Calculated properties

[r2SCAN] AgAuSn4 [P2/m]: interband ε2 at 0.5 eV = 82, interband ε2 at 0.75 eV = 55, interband ε2 at 1 eV = 47, interband ε2 at 1.25 eV = 40, interband ε2 at 1.5 eV = 30, interband ε2 at 2 eV = 14
[r2SCAN] tetragonal Ba2O6OsSr [I4/m, tetragonal]: maximum sphere-projected spin moment = 0.85 Bohr magnetons